1. Si$_{30}$C$_{10}$O$_{55}$H$_{30}$ supercell representing OSG (SiCOH) with 1 terminal methyl per 3 Si, one NH3 molecule, single-cell bottleneck, center-to-nearest-atom distance 1.92 Å in the pristine glass, closest approach 2.20 Å between N and H: transition-state theory on r²SCAN+rVV10 (remark: not checked against measurements; the glass is a bond-switching model; may hold only below about 10^5 Pa; uncertain by an order of magnitude or more; a real film may be far more permeable) log10 of the permeability in mol/(m s Pa) (that cell's, dilute gas, 25 °C) -14.2
2. LuCd$_{2}$ (No. 191), r2SCAN-relaxed structure: r²SCAN (remark: the lattice has imaginary phonons at 295 K in one or more functionals) mean Fermi velocity 7.95 ×10⁵ m/s
3. GaAs:Be (F-43m, N_Be = 6.9×10²⁰ cm⁻³, 3.12% of Ga sites), periodic neutral impurities, r2SCAN lattice of the undoped host: r²SCAN (remark: not checked against measurements) theoretical change in the band gap from the dopants' lattice strain alone 0.070 eV
4. zircon-type hafnium silicate, hafnium monovacancy (VHf), charge +1, spin 1/2, about C1 symmetry, nucleus: Hf with 8 O at 2.05 to 2.38 Å, 2.34 Å from the atom with the most spin: HSE (remark: the state is in doubt; the isotropic part lacks core polarization) principal ¹⁷⁷Hf hyperfine value (smallest in size) -11.6 MHz, principal ¹⁷⁷Hf hyperfine value (middle in size) -12.0 MHz, principal ¹⁷⁷Hf hyperfine value (largest in size) -13.5 MHz
5. InGaZnO4 (P2/m), Hf on In's site next to interstitial O, with its cations ordered, in its lowest form at each charge: DD-r²SCAN (remark: not checked against measurements) relaxation volume (charge +2, Fermi level at the valence band top) 14.8 Å³, relaxation volume (charge +2, Fermi level at the conduction band bottom) 22.2 Å³
6. isolated slab with 12 metal-atom layers built from bulk P42/nmc HfO$_{2}$ in the (100) orientation, indices based on a 3.6 × 3.6 × 5.2 Å unit cell, bare surfaces: LDA on r²SCAN+rVV10 geometries (remark: not checked against measurements; it may have no barrier to the lower form; only metastable) surface energy (mean of both faces) 1.7 J/m2, energy relative to the bulk monoclinic (P21/c) phase 446.5 meV per cation, magnitude of the difference between its faces' vacuum levels 0.90 eV
7. α-cristobalite SiO2(101) with 4.9 F per nm², recoil ejection of F from the surface, kick 25° from the outward normal at a random open azimuth to the F atom, which has 1 F-Si bond to the surface and is outermost, 1.63 nm² cell at 0 K, one trajectory after a recoil of 8.116 eV: r²SCAN molecular dynamics kinetic energy of the F along the normal (at 7.41 fs) 4.44 eV, kinetic energy of the F along the normal (at 15.56 fs) 2.50 eV, kinetic energy of the F along the normal (at 26.57 fs) 1.34 eV, kinetic energy of the F along the normal (at 43.82 fs) 0.79 eV, kinetic energy of the F along the normal (at 61.56 fs) 0.58 eV
8. CH4 adsorbed on Si-terminated C49-TiSi2(021) (axes a < c < b): optB88-vdW//rev-vdW-DF2 (remark: the same calculation in rev-vdW-DF2 missed its lab check) adsorption energy (negative if bound) -0.16 eV
9. SiCl(CH3)2 adsorbed on Ir(111): optB88-vdW//rev-vdW-DF2 (remark: the same calculation in rev-vdW-DF2 missed its lab check) formation energy (against CH4(g), SiH4(g), HCl(g) and H2(g)) -2.31 eV
10. gas-phase reaction W(OtBu)6 + H2O → W(OH)(OtBu)5 + tBuOH: PBE0-D3(BJ) (remark: not checked against measurements) reaction enthalpy at 298 K -0.5 kJ/mol, reaction entropy at 298 K and 1 bar 49 J/(mol K)
11. wurtzite AlN co-doped with Mg (8.33% of cation sites) and Ti (8.33% of cation sites), (0001) layer under equibiaxial strain of -3%, one Al$_{40}$Mg$_{4}$Ti$_{4}$N$_{48}$ special quasi-random cell, domain-wall-free polarity inversion through the h-BN-like layered structure: r²SCAN+rVV10 (remark: this method missed its lab check; real films switch at far lower fields) intrinsic coercive field from the path's steepest slope (forward) 44.5 MV/cm, intrinsic coercive field from the path's steepest slope (backward) 43.4 MV/cm
12. amorphous phase of In-Ga-Zn-O with 2:1:2 cation stoichiometry, O atom (neighbours Zn at 2.00 Å (which has 4 O), Zn at 2.02 Å (4 O), In at 2.18 Å (5 O), In at 2.25 Å (6 O); 2.7 Å from the defect) at an O vacancy (charge 0; the missing O was bonded to 2 Ga and 1 Zn; nearest metals Ga at 1.4 Å, Ga at 1.7 Å, Zn at 2.0 Å, Zn at 3.0 Å and In at 3.2 Å), broadening of 1 eV, energy axis shifted so the ZnO peak matches experiment: LAK with a full core hole on r²SCAN geometries (remark: not checked against measurements; a learned potential made the glass) peak cross-section of the O K-edge absorption (1st of 2 peaks) 1.04 Mb, peak cross-section of the O K-edge absorption (2nd of 2 peaks) 0.76 Mb
13. the gas-phase dissociation GaMe(NHtBu)⁺ → Ga(NHtBu) + CH3⁺: ωB97M-V//ωB97X-D3(BJ) (remark: not checked against measurements) dissociation energy at 0 K 5.00 eV
14. pristine Ru(0001), band of the rock of CH3 bonded to N (mixed with the antisymmetric N-C stretch of CH3 bonded to N; the 2nd highest in wavenumber of 4 such; 13 modes per cell) at the reacting site after the step Hf(NMe2)4 → Hf(NMe2)3* + NMe2*, cell area 1.0 nm²: r²SCAN+rVV10 (remark: not checked against measurements; the product may have lower forms) infrared intensity (per cell, field normal to the surface) 4.1 km/mol
15. porous OSG low-k dielectric (SiCOH) with Si:CH3 = 3:2 (represented by Si$_{27}$C$_{18}$O$_{45}$H$_{54}$), reaction Si-O + HBr → Si-Br + H-O of one molecule with one Si-O bond, one representative site, d(Si–O) = 1.62 Å, ∠Si–O–Si = 141°, attacked Si bound to 4 O, leaving O to 2 Si: PBE0-D3(BJ) on r²SCAN+rVV10 geometries (remark: not checked against measurements; the glass is a bond-switching model) energy of the molecule beside the bond before it reacts (relative to the free gas and the empty glass) -0.37 eV
16. bare β-Si3N4(0001), band of the antisymmetric C-H stretch of CH3 bonded to N (the higher in wavenumber of 2 such; 4 modes per cell) at the reacting site after the step Hf(NEtMe)4 → Hf(NEtMe)3* + NEtMe*, 1.5 nm² cell: r²SCAN+rVV10 (remark: such values missed their lab check in r2SCAN+rVV10; the product may have lower forms) harmonic wavenumber (intensity-weighted mean) 3078 cm-1, anharmonic wavenumber (Morse estimate) 2946 cm-1, harmonic wavenumber with D in place of H 2278 cm-1
17. 3-atom Au cluster on the bare, p(2×2)-reconstructed Ge(100) surface with buckled dimers, putative global minimum, unreacted with the surface: GGA-PBEsol (remark: the same calculation in r2SCAN+rVV10 missed its lab check; may include a change of the surface itself; rests on an intact structure that is metastable against reacting with the surface) binding energy per atom against isolated adatoms (positive if bound) 0.26 eV, energy to detach one atom as an isolated adatom 0.58 eV, energy per atom relative to the bulk metal 0.50 eV, binding energy per atom against free atoms (positive if bound) 3.23 eV
18. amorphous In-Ga-Zn oxide (In:Ga:Zn = 3:1:1), In atom (bonded to 6 O; 3.22 Å from the defect) at interstitial H (charge +1; as a hydroxyl; nearest metals In at 2.6 Å, In at 2.6 Å, In at 2.8 Å, In at 2.9 Å and In at 3.1 Å): r²SCAN (remark: not checked against measurements; a learned potential made the glass; without the cell's charged background, about 0.2 eV higher per unit of positive charge; with the core hole its sign may differ) initial-state In 1s binding-energy shift (relative to its element's mean in the defect-free film) -0.23 eV, initial-state In 1s binding-energy shift (relative to the same atom without the defect) 0.14 eV
19. reaction Rh(C2H4)2(Cp)* → Rh(cyclo[CCHCHCHCH])(C2H4)2* + H* on Rh(211) precovered with 15.7 H per nm², surface cell area 1.78 nm²: rev-vdW-DF2 (remark: this method missed its lab check on clean surfaces' barriers; any barrier to entering the layer is left out) energy of the transition state relative to the gas-phase reactant -0.38 eV
20. Heusler ScNi$_{2}$Sn, r2SCAN-relaxed structure: r²SCAN + SOC + Boltzmann transport with a constant relaxation time (remark: the same calculation in r2SCAN missed its lab check on Hall coefficients for a constant mean free path) ordinary weak-field Hall coefficient at 295 K (negative if electron-like) 3.46 ×10⁻¹⁰ m³/C
21. fragmentation of surface-bound MoO(NH$_{3}$)Cl into surface-bound MoOCl and NH$_{3}$ on the (001) face of beta-Mo$_{2}$N terminated by molybdenum and nitrogen: harmonic transition-state theory on optB88-vdW//rev-vdW-DF2 (remark: the same calculation in rev-vdW-DF2 missed its lab check on barriers; the program warned about an electronic state) log10 of the backward rate constant in s⁻¹ (300 °C, per site at unit coverages) 6.3
22. HCOOH adsorbed on Mo(110) precovered with 6.2 O per nm², 1.12 nm² cell: rev-vdW-DF2 (remark: the layer rearranges into a higher form than its reference, and a lower one may exist) shortest bond from adsorbate O to surface Mo 2.11 Å, shortest bond from adsorbate C to surface Mo 2.31 Å, longest O-C bond length within the adsorbate 1.45 Å, C-H bond length within the adsorbate 1.10 Å, O-H bond length within the adsorbate 1.00 Å
23. W (Im-3m), in compression along [111], other stresses relaxed: RPBE true compressive stress (at 12% compressive strain) 81.0 GPa, true compressive stress (at 14% compressive strain) 104.4 GPa, true compressive stress (at 16% compressive strain) 130.9 GPa
24. Mg-doped anatase TiO$_{2}$ (1 Mg substituting for Ti and 1 interstitial Mg per 8 formula units), relaxed to zero stress, lowest-energy configuration sampled, SG P1: r²SCAN+rVV10 (remark: not checked against measurements) shortest lattice constant 3.816 Å, middle lattice constant 3.919 Å, longest lattice constant 9.309 Å, volume per formula unit 34.80 Å³, largest displacement from an ideal site 0.51 Å
25. free-standing hexagonal BN monolayer with one N atom replaced by P: rev-vdW-DF2 (remark: depends on the cell's size; not checked against measurements) formation energy when neutral (from black P and N2 gas) 4.04 eV
26. the reaction TiCpCl3* + AlCl2* → TiCpCl2* + AlCl3* on Al-terminated Al3Ti(110): optB88-vdW//rev-vdW-DF2 (remark: the same calculation in rev-vdW-DF2 missed its lab check; the path may rise further; only an estimate, as no saddle converged) activation barrier from the separately adsorbed reactants 0.11 eV
27. adsorbed MoF$_{6}$ on a bare α-MoO$_{3}$ (010) surface, molecular adsorption, coverage 0.77 nm⁻²: ωB97M-V//r²SCAN+rVV10 (remark: not checked against measurements) adsorption energy (negative if bound) -0.37 eV
28. amorphous phase of In-Ga-Zn-O with 5:1:6 cation stoichiometry, In atom (bonded to 7 O at 2.13 to 2.56 Å), pristine, quenched model 1: HSE06 on r²SCAN geometries (remark: such values missed their lab check, which had only other elements; a learned potential made the glass) quadrupole coupling C_Q of ¹¹⁵In 254 MHz
29. gas-phase dissociative electron attachment e⁻ + MoPhCl5 → MoPhCl4⁻ + Cl: PBE0-D3(BJ)//ωB97X-D3(BJ) (remark: not checked against measurements) thermochemical threshold energy at 0 K -2.51 eV
30. SiMe3Cl adsorbed on fluorinated rutile SnO2(110), with 4.7 terminal F and 4.7 bridging F per nm², molecular adsorption, coverage 0.78 nm⁻²: HSE06-D3//r²SCAN+rVV10 (remark: not checked against measurements; depends on the slab's thickness) adsorption energy (negative if bound) -0.54 eV
31. nonpolar o-phase (Pbcn) Hf$_{0.5}$Zr$_{0.5}$O$_{2}$ (110) film with 4 layers of metal ions and vacuum on both sides, 5.0 x 5.7 x 5.2 Å reference cell for hkl, interleaved Hf and Zr planes, uncovered surfaces: one-shot HSE06 on r²SCAN+rVV10 orbitals and geometries (remark: not checked against measurements; the k-mesh can miss a band edge) ionisation energy (mean of both faces) 7.40 eV, electron affinity (mean of both faces) 1.62 eV, theoretical band gap (counting any surface states) 5.8 eV
32. perovskite SrTiO$_{3}$ with 1 Sr replaced by La and 1 Ti by Al in a supercell of 4 formula units, lowest-energy arrangement identified, (001) epitaxial film, biaxial misfit strain -3%, P2, a$_{pc}$ ≤ b$_{pc}$: GGA-PBEsol (remark: not checked against measurements; for one orientation of the dopants; omits the quantum motion that keeps real SrTiO3 non-polar; includes local shifts around the defects) mean polar displacement of Ti along a 0.000 Å, mean polar displacement of Ti along b 0.000 Å, mean polar displacement of Ti along c 0.009 Å, ionic polarization from formal charges 0.0 μC/cm²